Calculated properties

At the DFT (r2SCAN) level, Ca9In10Si12O48 (F222) shows a calculated VBM–CBM gap of 3.42 eV. According to hybrid DFT (HSE06), Ga4Zr3O12 (C2/m) has a calculated VBM–CBM gap of 4.97 eV. At the hybrid DFT (HSE06) level, ordered Ca2Ga2AlO7 (C2) shows a calculated VBM–CBM gap of 4.49 eV. At the r2SCANh level, FrGaSiO4 (Pna2_1) shows a calculated VBM–CBM gap of 5.45 eV. At the DFT (r2SCAN) level, Pt3Au (P-3m1) shows a calculated VBM–CBM gap of 0.00 eV. At the hybrid DFT (HSE06) level, RbAt (Pm-3m) shows a calculated VBM–CBM gap of 3.38 eV. At the r2SCAN+rVV10 level, SbAs3 (Cm) shows a calculated VBM–CBM gap of 0.19 eV. At the r2SCAN+rVV10 level, Sc4PbBi3 (Pm-3m) shows a calculated VBM–CBM gap of 0.00 eV. According to hybrid DFT (HSE06), ordered OsSe0.25S1.75 (R3) has a calculated VBM–CBM gap of 0.67 eV. At the r2SCAN+rVV10 level, ordered Hg0.25Cd0.75Te0.25Se0.75 (R3m) shows a calculated VBM–CBM gap of 0.50 eV. According to DFT (r2SCAN), Li10Zn21Ga6TeO38 (P3) has a calculated VBM–CBM gap of 1.49 eV. At the hybrid DFT (HSE06) level, normal spinel MgAl2O4 shows a calculated VBM–CBM gap of 7.18 eV.